[PBEsol+DMFT] ZrTiSn2C4 (P3m1): largest lasting moment of a d shell in the paramagnet = 0.032 μB, largest instantaneous moment of a d shell = 1.447 μB
[PBEsol+DMFT] MnPd₂Pb (Fm3̄m), at the lattice parameters of MnPd₂Sn: largest lasting moment of a d shell in the paramagnet = 3.945 μB, largest instantaneous moment of a d shell = 4.024 μB
[PBEsol+DMFT] RhInSn (Ima2): largest lasting moment of a d shell in the paramagnet = 0.053 μB, largest instantaneous moment of a d shell = 1.138 μB, mass enhancement of the quasiparticles = 1.049
[PBEsol+DMFT] LaMn₂AlGaGe (P4mm): largest lasting moment of a d shell in the paramagnet = 1.292 μB, largest instantaneous moment of a d shell = 2.305 μB, mass enhancement of the quasiparticles = 2.655
[PBEsol+DMFT] Pd2NiGe4 (R-3m): largest lasting moment of a d shell in the paramagnet = 0.045 μB, largest instantaneous moment of a d shell = 0.988 μB, mass enhancement of the quasiparticles = 1.070
[PBEsol+DMFT] Ta2NbCo6Ga3 (Immm): largest lasting moment of a d shell in the paramagnet = 0.536 μB, largest instantaneous moment of a d shell = 1.696 μB, mass enhancement of the quasiparticles = 1.943
[PBEsol+DMFT] TiIrBi (F4̄3m), at a pressure of 2 GPa: largest lasting moment of a d shell in the paramagnet = 0.012 μB, largest instantaneous moment of a d shell = 1.574 μB
[PBEsol+DMFT] FeCo₂In₃Ga (C2/m): largest lasting moment of a d shell in the paramagnet = 1.000 μB, largest instantaneous moment of a d shell = 2.000 μB, mass enhancement of the quasiparticles = 1.938